Formula  Symmetry  Case  Theory  Remark  Result
Hf3Si2  -  (101) surface slab, about 8 Å thick  HSE06  -  computed band gap 0.0 eV
ordered BaTa2.5Nb1.5O6  Fmmm, no. 69  -  vdW-DF-C09  -  density of states within about 0.4 eV of the Fermi level 0.235 states/eV per atom
Sr2Ga6Al7Si  Immm  close pair  HSE12s  -  density of states within about 0.4 eV of the Fermi level 0.254 states/eV per atom
GaSe  Fm-3m, no. 225  -  AM05  doubtful  density of states within about 0.4 eV of the Fermi level 0.361 states/eV per atom
YScAsTe  R3m  (11-20) surface, 10.0 Å film  HSEsol  -  work function 3.4 eV
Zn6SeTe5  Pm, no. 6  neutral Zn on the Te site (Zn(Te)) (site 2 of 5), 24-atom cell, from the pure elements  r²SCAN  -  formation energy 3.6 eV
Sr2Ag  I4/mcm, no. 140  -  LDA  -  density of states within about 0.2 eV of the Fermi level 0.857 states/eV per atom
MnSb2  Pa-3, no. 205  (111) surface plane, 11.2 Å film  MS-PBEl  -  magnetic moment 1.1 μB per atom
PtTe  -  (101) surface slab, about 14 Å thick  BEEF-vdW  -  work function 4.9 eV
IrPtCuAl  F-43m, no. 216  -  r²SCAN  -  lattice constant a 5.985 Å
CuPS  Pnma, no. 62  Te atom occupying a P lattice site (Te(P)), 1 in 8  MS1  doubtful: it includes the strain energy of another functional's geometry  substitution energy 1.5 eV
Sb4Te3  R-3m, no. 166  -  r²SCAN  -  formation energy -0.1 eV per atom
Ba2Sr2Zn  I4/mmm, no. 139  -  HSE06  -  density of states within about 0.2 eV of the Fermi level 1.038 states/eV per atom
Pt4NiAg  P4/mmm  (101) surface, 8.0 Å film  HISS  -  work function 4.9 eV
TiMoMn4  F-43m, no. 216  Sc atom occupying a Ti lattice site (Sc(Ti)), 1 in 4  OFR2  -  density of states within about 0.4 eV of the Fermi level 1.409 states/eV per atom
KNa2VO4  -  (100) surface slab, about 14 Å thick (on the ordered crystal's own axes)  vdW-DF3-opt2  -  electron affinity 3.0 eV